{"formula": "tetragonal TiNi₄Al₅(110) surface", "sg": "P4/mmm", "case": "8.0 Å thin film", "xc": "r²SCAN", "average nearest-neighbor distance [angstrom]": 2.453, "slab thickness between the outermost nuclei [angstrom]": 6.288, "minimum nearest-neighbour distance [angstrom]": 2.356}
{"formula": "cubic CaF₂(311) surface", "sg": "Fm3̄m", "case": "8.2 Å thin film", "xc": "HSE", "valence band maximum below the vacuum level [eV]": 8.47, "experiment": "CaF2 (Fm-3m): ionisation energy 11.96 eV (printed as work function, Fermi energy plus half the gap)"}
{"formula": "tetragonal FeZn(110) surface", "sg": "P4/mmm", "case": "5.4 Å thin film", "xc": "HSE", "computed energy gap [eV]": 0.00}
{"formula": "ferroelectric orthorhombic HfO₂(110) surface", "case": "3.6 Å thin film", "xc": "r²SCAN", "valence band maximum below the vacuum level [eV]": 6.65}
{"formula": "tetragonal HgBa₂CuO₄", "sg": "P4/mmm", "case": "neutral v(Hg), 32-atom supercell", "xc": "r²SCAN", "average outward breathing displacement of the defect's nearest neighbours [angstrom]": 0.646, "maximum host-atom displacement [angstrom]": 0.646}
{"formula": "ordered GeS₀.₂₅Se₀.₇₅", "case": "2D form", "xc": "HLE17", "valence band maximum below the vacuum level [eV]": 5.68}
{"formula": "trigonal WMo₂VSe₈", "sg": "P3m1", "case": "neutral Seᵢ, 36-atom supercell", "xc": "r²SCAN+rVV10", "remark": "doubtful: the cell, or its vacuum, may be too small for this result", "maximum host-atom displacement [angstrom]": 1.704}
{"formula": "monoclinic ScSeS(100) surface", "sg": "P2₁", "case": "11.0 Å thin film", "xc": "HSE", "remark": "doubtful: it includes the strain energy of another functional's geometry", "surface energy [J m⁻²]": 0.55}
{"formula": "orthorhombic Zn₃In₂Ge₃N₈", "sg": "Cmm2", "case": "neutral v(N) (next to 3 Ge and 1 In), relative to the pure elements, supercell of 32 atoms", "xc": "r²SCAN", "ΔEf [eV]": 2.07}
{"formula": "tetragonal ordered Mg₀.₅Zn₀.₅Zr₂", "sg": "P4/mmm", "xc": "LDA", "remark": "doubtful: it includes the strain energy of another functional's geometry", "heat of formation [eV per atom]": -0.09}
{"formula": "Sc4HfAl2", "sg": "R-3m", "case": "(10-11) surface, 4.1 Å film", "xc": "r²SCAN", "vacuum work function [eV]": 3.41}
{"formula": "β-TiCu₄(001) surface", "case": "12.8 Å thin film", "xc": "r²SCAN+rVV10", "surface energy [J m⁻²]": 2.36}
{"formula": "Ba4PbSeI2", "sg": "P2/m", "xc": "GGA-PBEsol", "computed E_gap (HOMO-LUMO) [eV]": 0.000}
{"formula": "CaPdAuAg", "sg": "I-4m2", "xc": "GGA-PBEsol", "heat of formation [eV per atom]": -0.46}
{"formula": "tetragonal Ti₃Sn(100) surface", "sg": "I4/mmm", "case": "6.0 Å thin film", "xc": "GGA-PBEsol", "DOS within ~0.2 eV of EF [states/eV per atom]": 1.410}
{"formula": "tetragonal In₅Al₂As₇", "sg": "I4̄m2", "case": "Zn(In) (site 1 of 3), substituted fraction x = 1/10", "xc": "LDA", "remark": "doubtful: it includes the strain energy of another functional's geometry", "substitution energy E_sub [eV]": 0.53}